{"compound": "Ga3AsP2", "space_group": "Cmc2_1", "method": "MACE-MPA-0+D3(BJ) (machine-learned potential)", "formation energy from the elements [eV atom⁻¹]": -0.38}
{"compound": "wurtzite ZnS", "system": "(10-10) face, 13.3 Å thick", "method": "HSE06@PBE", "E_vac − E_CBM [eV]": 3.54, "measured": "ZnS (phase not stated): electron affinity = 3.9 eV (300 K)"}
{"compound": "Pb4SnTe5", "space_group": "C2/m", "method": "DFT (PBEsol)", "average bond length from Te to its 6 closest atoms [angstrom]": 3.207}
{"compound": "YAlO3", "space_group": "R-3c", "system": "(11-20) face, 8.0 Å thick", "method": "WC", "remark": "doubtful: it includes the strain energy of another functional's geometry", "surface energy γ [J m-2]": 1.60}
{"compound": "Pb2LaPO6", "space_group": "Fm-3m", "method": "DFT (PBEsol)", "theoretical band gap [eV]": 2.03}
{"compound": "InGaAl2Sb4", "space_group": "R3m", "system": "(11-20) surface, 4.4 Å film", "method": "DFT (PBE)", "E_vac − E_CBM [eV]": 3.73}
{"compound": "Ba3Hf2SnO9", "space_group": "P4/mmm", "system": "Rb substituting for Ba (site 2 of 2), 1 in 6", "method": "DFT (PBEsol)", "remark": "doubtful", "total magnetization of the cell [Bohr magnetons]": 0.099, "maximum atom-resolved spin moment [Bohr magnetons]": 0.012}
{"compound": "TlAlPAs", "space_group": "P3m1", "system": "(11-20) face, 6.2 Å thick", "method": "HSE06+D3(BJ)", "E_vac − E_CBM [eV]": 4.53}
{"compound": "low cristobalite (SiO2)", "method": "HSE06@PBE", "theoretical band gap [eV]": 7.41, "measured": "SiO2 (phase not stated): band gap = 9.0 eV (300 K)"}
{"compound": "ordered Hf0.4Ti0.6N", "space_group": "Immm", "method": "DFT (PBEsol)", "formation energy from the elements [eV atom⁻¹]": -1.94}
{"compound": "ordered Ge0.5Si0.5O2", "space_group": "C222_1", "system": "neutral O self-interstitial (O(i)), 24-atom cell, μi = μi(pure element)", "method": "DFT (PBE)", "remark": "doubtful: it includes the strain energy of another functional's geometry", "formation energy [eV]": 1.94}
{"compound": "B2 YCu", "system": "(110) face, 7.3 Å thick", "method": "DFT (PBE)", "DOS within ~0.2 eV of EF [states/eV per atom]": 0.917}
{"compound": "NiIr3", "space_group": "Pm-3m", "method": "DFT (PBE)", "ΔE_mix vs. Fm-3m Ir and Fm-3m Ni [meV/atom]": 89.20, "Poisson's ratio (Hill)": 0.283, "polycrystalline longitudinal elastic wave velocity vl [km s⁻¹]": 5.139, "polycrystalline shear wave velocity [km s⁻¹]": 2.827, "Debye characteristic temperature from elastic data [K]": 391.0}
{"compound": "GeSi5", "space_group": "P3m1", "system": "(11-20) face, H-passivated thin film, t = 5.8 Å", "method": "DFT-LDA", "ionisation energy [eV]": 4.73}
{"compound": "ordered CdSe0.5Te0.5", "space_group": "P3m1", "system": "(11-20) face, 4.5 Å thick", "method": "DFT-LDA", "ionisation energy [eV]": 5.80}
{"compound": "WMoN", "space_group": "Imma", "system": "(110) face, 6.0 Å thick", "method": "DFT (PBE)", "E_vac − EF [eV]": 4.31}